Formula	Case	Functional	Result
gas-phase abstraction Ir(EtCp)(cod) + CH3 → Ir(cyclo[C(CHCH3)CHCHCHCH])(cod) + CH4	cod: 1,5-cyclooctadiene	ωB97X-D3(BJ)	Hirshfeld charge on the Ir in the first product 0.19 e; C-H distance (new bond in the second product) 1.10 Å; C-H Mayer bond order (new bond in the second product) 1.00; Hirshfeld charge on the C in the second product -0.17 e
abstraction reaction IrCl3 + CH3 → IrCl2 + CH3Cl in the gas phase	-	ωB97X-D3(BJ)	Hirshfeld charge on the Ir in the first product 0.27 e; C-Cl distance (new bond in the second product) 1.77 Å; C-Cl Mayer bond order (new bond in the second product) 0.97; Hirshfeld charge on the C in the second product -0.08 e
gas-phase abstraction Ir(EtCp)(chd) + CH3 → Ir(cyclo[C(CHCH3)CHCHCHCH])(chd) + CH4	chd: 1,3-cyclohexadiene	ωB97X-D3(BJ)	Hirshfeld charge on the Ir in the first product 0.16 e; C-H distance (new bond in the second product) 1.10 Å; C-H Mayer bond order (new bond in the second product) 1.00; Hirshfeld charge on the C in the second product -0.17 e
gas-phase abstraction Ir(MeCp)(chd) + H → Ir(cyclo[C(CH2)CHCHCHCH])(chd) + H2	chd: 1,3-cyclohexadiene	ωB97X-D3(BJ)	Hirshfeld charge on the Ir in the first product 0.16 e; H-H distance (new bond in the second product) 0.76 Å; H-H Mayer bond order (new bond in the second product) 1.00
the gas-phase abstraction Ir(EtCp)(cod) + CH3 → Ir(cyclo[CH2CH2CHCHCH2CHCHCH])(EtCp) + CH4	cod: 1,5-cyclooctadiene	ωB97X-D3(BJ)	Hirshfeld charge on the Ir in the first product 0.19 e; C-H distance (new bond in the second product) 1.10 Å; C-H Mayer bond order (new bond in the second product) 1.00; Hirshfeld charge on the C in the second product -0.17 e
gas-phase abstraction Ir(acac)(cod) + OH → Ir(CH3C(O)CHC(CH2)O)(cod) + H2O	acac: acetylacetonate, cod: 1,5-cyclooctadiene	ωB97X-D3(BJ)	Hirshfeld charge on the Ir in the first product 0.20 e; O-H distance (new bond in the second product) 0.96 Å; O-H Mayer bond order (new bond in the second product) 1.00; Hirshfeld charge on the O in the second product -0.33 e